Formula, Case, Theory, Remark, Result
Si4O5N2-on-silicon system with (001) substrate orientation, Si atom (bonded to 3 O at 1.63 to 1.64 Å and 1 N at 1.72 Å; bonded to the added O; 2.7 Å into the amorphous Si4O5N2 from the interface) at an N dangling bond (backed by two Si) with O in place of the N (charge 0; 3.6 Å into the amorphous Si4O5N2 from the interface) in a stack, r²SCAN ΔSCF on HSE06 geometries, atoms' shifts narrowly missed their lab check; one small model of the interface; the frozen core made Si's shifts 12% too large in test molecules, core-level Si 2p binding-energy shift (relative to the same atom without the defect) 0.40 eV
nitrided SiO2/Si(001), "Si atom (bonded to 1 O at 1.66 Å, 1 N at 1.70 Å and 2 Si at 2.33 to 2.42 Å; bonded to the added N; 1.1 Å into the Si from the interface) at a regular Si-Si bond with added N (charge -1; 1.0 Å into the Si from the interface) in a stack", r²SCAN ΔSCF on HSE06 geometries, atoms' shifts narrowly missed their lab check; one small model of the interface; the frozen core made Si's shifts 12% too large in test molecules, core-level Si 2p binding-energy shift (relative to the mean line inside the Si without the defect) 0.96 eV